Computed values

crystal, space group, case, theory, result
trigonal Y3C2Br, "P-3m1, #164", -0.75% (0001) biaxial strain, DFT-LDA, lowest optical phonon at the zone centre (negative if imaginary) -239.8 cm⁻¹
RuCuAl6, P-6m2, -, DFT-LDA, density 4.588 g/cm³; mean distance to the nearest neighbour 2.468 Å; lattice constant a 4.237 Å; lattice constant c 7.603 Å; mean distance from the Ru site to its 11 nearest neighbours 2.628 Å